Calculated properties

Calculations on Zn₂In₂S₅ in R3m (on the r2SCAN+rVV10 structure) with r2SCAN0 yield a theoretical band gap of 1.68 eV. When Zn2In2S5 (R3m) is measured, the band gap is 2.62 eV (IIIa, 300 K, direct, E perpendicular to c, reflection).

Calculations on BiPS₄ (bismuth tetrathiophosphate) in Ibca with HSE06+D3 yield a theoretical band gap of 2.27 eV.

With LDA, we obtain for zincochromite (zinc chromite) an elastic constant C33 of 284 GPa, an elastic constant C44 of 57.3 GPa and an elastic constant C66 of 57.3 GPa.

Calculations on Zr5Ge3 in P63/mcm with BEEF-vdW yield a lattice constant a of 8.106 Å and a lattice constant c of 5.628 Å. In the lab, Zr5Ge3 (P63/mcm) shows a = 7.99 Å (Mn5Si3 type, at 31.2% Ge).

With vdW-DF-cx, we obtain for FeI₂ (ferrous iodide) in P-3m1 a lattice constant a of 3.925 Å and a lattice constant c of 6.602 Å. Experiment gives FeI2 (P-3m1) a = 4.05, c = 6.76 Å (CdI2 type (C6)).

Calculations on Ba2TiO4 in P21/c with BEEF-vdW yield a lattice constant a of 6.237 Å, a lattice constant b of 7.766 Å, a lattice constant c of 12.033 Å and a cell angle β of 117.55 degrees.

With HSEsol, we obtain for rock salt lanthanum mononitride a theoretical least direct gap of 0.54 eV.

Calculations on A15 triniobium germanide with revTPSS yield a longitudinal speed of sound of 5.70 km/s, a transverse speed of sound of 2.84 km/s and a Debye temperature of 370 K. Experimentally, it has a longitudinal speed of sound of 5.78 km/s (300 K), a transverse speed of sound of 2.9 km/s (300 K) and a Debye temperature of 302 K.

Calculations on NiO in Fm-3m with PBE yield a longitudinal speed of sound of 6.60 km/s, a transverse speed of sound of 3.33 km/s and a Debye temperature of 525 K. Experimentally, NiO (Fm-3m) has a longitudinal speed of sound of 6.58 km/s (298 K), a transverse speed of sound of 3.65 km/s (298 K) and a Debye temperature of 578 K (NaCl type, from elastic constants).

With r2SCAN0, we obtain for CsCl-type caesium iodide in Pm-3m a lattice constant a of 4.609 Å. Experiment gives it a = 4.567 Å (CsCl type, powder, 300 K, X-ray diffraction).

With r2SCAN+D3, we obtain for 312 MAX phase Ti₃GeC₂ (remark: without LO-TO splitting) a top optical phonon of 687 cm-1. Measurements on it find a highest zone-centre phonon of 664 cm⁻¹ (highest Raman-active mode, A1g, Raman spectroscopy).

With HSE06, we obtain for Cu2MnIn in Fm-3m a spin moment of Mn of 4.35 μB.